crystal & space group & system & method & result \\
\hline
CuLaO$_3$ & R-3c, #167 & biaxial ε$_∥$ = +0.5%, (0001) plane & PBEsol & electronic DOS in a window of about ±0.2 eV centered on the Fermi energy 0.271 states/eV per atom; strain-induced change in total energy 0.315 meV/atom \\
Ir2Pb5 & C2/c & - & HSE06 & theoretical band gap E$_g$ 0.00 eV \\
Ba2Pt3CuSn4 & P-4m2 & at 1.5 GPa & HSEsol & mean atomic volume 22.9 Å^3/atom \\
Ga$_2$Cu$_6$Ca & P4/mmm, #123 & - & WC & electronic DOS in a window of about ±0.2 eV centered on the Fermi energy 0.361 states/eV per atom \\
MnAl2 & P4/mmm & - & PBEsol & mean atomic volume 15.6 Å^3/atom \\
NiMn$_4$C$_2$As & P-6m2, #187 & biaxial ε$_∥$ = -0.8%, (11-20) plane & HSE06 & total magnetic moment per atom 1.39 Bohr magnetons per atom \\
CuSr$_2$PAs & Cmc2$_1$, #36 & - & SevenNet-0 (machine-learned potential) & enthalpy of formation -0.84 eV/atom \\
Nb4Co3Ni3Cu2 & Pm & +0.8% biaxial strain in the (001) plane & PET-MAD-S 1.6 (machine-learned potential) & strain-induced change in total energy 1.673 meV/atom; direction-averaged in-plane stress σ$_{ip}$ (positive for tension) 2.658 GPa \\
FeI$_4$ & I-42m, #121 & - & SOGGA11 & electronic DOS in a window of about ±0.2 eV centered on the Fermi energy 0.828 states/eV per atom; spin polarization ratio near the Fermi energy 96.72 %; largest atomic spin magnetic moment 3.192 Bohr magnetons \\
LuAuO2 & R-3m & - & vdW-DF-C09 & lowest zone-center optical phonon frequency (negative if imaginary) 73.46 cm-1 \\
Pd2Ag & I4/mmm & - & PBEsol+DMFT & maximum dynamically screened moment of a d shell in the paramagnetic state 0.068 Bohr magnetons; largest equal-time local magnetic moment of any d shell 0.654 Bohr magnetons; quasiparticle mass renormalisation 1.130 \\
C$_{14}$H$_{16}$N$_2$S$_6$ & P-1, #2 & at 4 gigapascals & PBEsol+D3(BJ) & theoretical E$_g$^dir 1.237 eV \\